Q: What does RS-DDH give for Sc<sub>13</sub>Ag<sub>13</sub>SO<sub>25</sub> in R3, No. 146?
A: The computed max. energy gap near E<sub>F</sub> is 3.772 eV and the computed gap between the highest occupied and lowest unoccupied levels is 3.772 eV.

Task: estimate the r2SCAN+SOC result for a neutral W vacancy in W2MoCrN4 in P-6m2 (32-atom cell, from the pure elements).
Answer: E<sub>f</sub> -0.58 eV

Task: estimate the HSE result for the ordered Ga<sub>0.5</sub>In<sub>0.5</sub>As(1 1 0) surface in Pmc2<sub>1</sub>, No. 26 (7.2 Å film).
Answer: ionization potential 5.37 eV

Q: What does HSE12s give for the (100) surface of Zr2Co2Al in Immm (4.0 Å film) (remark: doubtful)?
A: The density of states within about 0.2 eV of the Fermi energy is 0.457 states/eV per atom.

Q: What does r2SCAN+rVV10 give for the AuNiBi<sub>2</sub>(10-10) surface in P-3m1, No. 164 (11.3 Å film)?
A: The density of states within about 0.2 eV of the Fermi energy is 0.473 states/eV per atom.

Task: estimate the r²SCAN result for a neutral native In interstitial in ordered In<sub>0.8</sub>Al<sub>0.2</sub>Sb in I-4, No. 82 (40-atom cell).
Answer: maximum host-atom displacement 0.236 Å

Q: What does r²SCAN give for the η-UO<sub>3</sub>(1 0 0) surface (7.8 Å film)?
A: The electron affinity χ is 5.73 eV.

Q: What does GGA-PBEsol give for HfPd<sub>5</sub>In<sub>4</sub> in P4/mmm, No. 123?
A: The cell volume per atom is 17.4 Å³/atom.

Q: What does DFT-LDA give for a two-dimensional structure of Mn<sub>2</sub>NiO<sub>8</sub> in P-3, No. 147 (1 layer)?
A: The magnetic moment is 0.18 μB/atom.

Task: estimate the r²SCAN result for Sn<sub>3</sub>SbBi<sub>3</sub> in P-1, No. 2.
Answer: density of states within about 0.4 eV of the Fermi energy 0.514 states/eV per atom

Q: What does HSE give for the VCoNi<sub>2</sub>Si<sub>5</sub>(0 1 0) surface in Imm2, No. 44 (3.8 Å film) (remark: doubtful: it includes the strain energy of another functional's geometry)?
A: The surface energy γ is 1.78 J/m².

In the lab, Ca3In2As4 (orthorhombic) shows a density of 4.69 g/cm³ (calculated from X-ray cell).
Task: estimate the HSE result for Ca3In2As4 in C2/m.
Answer: density 4.248 g cm⁻³, ⟨d<sub>NN</sub>⟩ 2.724 Å, cell parameter a 14.23 Å, lattice constant b 4.226 Å, unit cell dimension c 10.83 Å and β angle of the conventional unit cell 128.8 deg

Measurements on undoped HfO2 (amorphous) find a band gap of 5.7 eV (electron energy loss spectroscopy).
Q: What does HSE give for W incorporated on the Hf sublattice in t-HfO<sub>2</sub> (1 in 16)?
A: The computed max. energy gap near E<sub>F</sub> is 3.143 eV, the computed gap between the highest occupied and lowest unoccupied levels is 3.143 eV and the total spin magnetic moment of the cell is 2 μ_B.

Task: estimate the HSEsol result for ordered In<sub>0.8</sub>Ga<sub>0.2</sub>P<sub>0.6</sub>As<sub>0.4</sub> in Imm2, No. 44.
Answer: computed minimum vertical band gap 0.871 eV

Task: estimate the HSE result for the MgYAu<sub>2</sub>(10-10) surface in P6<sub>3</sub>/mmc, No. 194 (12.0 Å film) (remark: doubtful: it includes the strain energy of another functional's geometry).
Answer: surface energy γ 1.41 J/m²

Task: estimate the r²SCAN result for a (110) slab of ScCuSe<sub>2</sub> (about 11 Å thick (on the ordered crystal's own axes), with Te for the outermost Se).
Answer: ionization potential 5.25 eV

Q: What does AM05 give for YPt<sub>2</sub>B in P3<sub>2</sub>12, No. 153?
A: The computed gap between the highest occupied and lowest unoccupied levels is 0.000 eV.

Task: estimate the GGA-PBEsol result for a (10-10) slab of Ba<sub>5</sub>Ca (about 13 Å thick ({11-20} on the underlying hexagonal axes), with Mg for the outermost Ba).
Answer: ⟨d<sub>NN</sub>⟩ 3.494 Å, vertical distance between the top and bottom atoms 8.983 Å and minimum distance d<sub>min</sub> from a substitution site to any atom in the rest of the slab 3.404 Å

Task: estimate the r²SCAN result for a neutral H interstitial in TlHgInCl6 in P312 (27-atom cell).
Answer: maximum host-atom displacement 1.060 Å

Task: estimate the GGA-PBEsol result for the CsAgSe<sub>4</sub>(0 1 0) surface in P2<sub>1</sub>2<sub>1</sub>2<sub>1</sub>, No. 19 (8.9 Å film) (remark: doubtful: the cell's symmetry or starting geometry may have kept it from a lower structure).
Answer: minimum interatomic distance 2.334 Å

Task: estimate the PBEsol+SOC result for the (001) surface of UGeO4 in I41/a (5.5 Å film).
Answer: largest atomic spin magnetic moment 1.568 μ_B and highest atom-resolved orbital moment m<sub>L</sub> in absolute value 2.136 μ_B

Task: estimate the PET-OMat-S (machine-learned potential) result for the Ti<sub>2</sub>RuAu(1 1 0) surface in P4/mmm, No. 123 (10.7 Å film).
Answer: surface energy γ 1.63 J/m²

Q: What does r2SCAN+rVV10 give for the (010) surface of Mn5FeCo6 in Cmmm (11.9 Å film)?
A: The workfunction is 4.49 eV.

Q: What does GGA-PBEsol give for the ZrPtZnIn(1 1 0) surface in F-43m, No. 216 (6.9 Å film)?
A: The workfunction is 4.37 eV.